Computed values

1. LiInMo2O8 (C2/c): DFT (r2SCAN) theoretical E_g 3.28 eV
2. La2SbS5 (Pbam, orthorhombic): hybrid DFT (HSE06) theoretical E_g 0.51 eV
3. NbTi5C5 (C2/m, monoclinic): DFT (r2SCAN) theoretical E_g 0.00 eV
4. AgBiO2 (P21/m): hybrid DFT (HSE06) theoretical E_g 2.22 eV
5. half-Heusler BiNiSc: hybrid DFT (HSE06) theoretical E_g 0.27 eV
6. ZnSrOSe (P6_3mc, hexagonal): hybrid DFT (HSE06) theoretical E_g 3.26 eV
7. LiCsBrCl (Cmcm, orthorhombic): hybrid DFT (HSE06) theoretical E_g 6.12 eV
8. CsAsCl4 (P21): hybrid DFT (HSE06) theoretical E_g 3.83 eV
9. Sr6YAlB6O18 (R-3, rhombohedral): hybrid DFT (HSE06) theoretical E_g 6.74 eV
10. Fe2CoAl (Pmmm): DFT (r2SCAN) theoretical E_g 0.00 eV
11. Mg4Se3S (R3m, rhombohedral): hybrid DFT (HSE06) theoretical E_g 3.65 eV
12. GaZn2AgS4 (I-42m, tetragonal): an optimally tuned hybrid with spin-orbit coupling theoretical E_g 3.19 eV